ordered PtGe0.25Si0.75 (Pm), In_{Si} defect (site 3 of 3), doped with 8.33% indium by r2SCAN → D(E) averaged from about 0.4 eV below to about 0.4 eV above EF 0.238 states/eV per atom
low cristobalite (silica), (001) surface, t_film = 12.4 Å by PBE → γ_surf 1.91 J/m²; vs experiment: SiO2 (phase not stated): mean surface energy 0.3 J/m²
potassium iron chloride KFeCl3 (Pnma), (001) surface, t_film = 14.2 Å by LDA → magnetic moment 0.80 μB/atom
η-AuSn4 (Ccce), (001) surface, t_film = 6.4 Å by PBEsol → mean nearest-neighbour distance 2.700 Å, minimum distance between any two atoms 2.683 Å
C3HfN6Sr (R3), La_{Sr} defect, site fraction 1/4 by PBEsol → calculated widest band gap in the vicinity of the Fermi level 3.296 eV, calculated energy separation between the highest filled and lowest empty states 0.000 eV
ruthenium, (10-10)-oriented slab, around 7 Å in thickness by PBE → a 2.722 Å, length of lattice vector b 4.289 Å, mean nearest-neighbour distance 2.620 Å, distance between the outermost atomic planes 5.223 Å
ordered Hf1.5Ti1.5CrN4 (Immm) by PBEsol → calculated band gap 0.00 eV
ordered PbS0.5Te0.5 (R-3m), Li_{i}^× defect, relative to the pure elements, supercell of 28 atoms by LDA (remark: doubtful: it includes the strain energy of another functional's geometry) → E_form -0.40 eV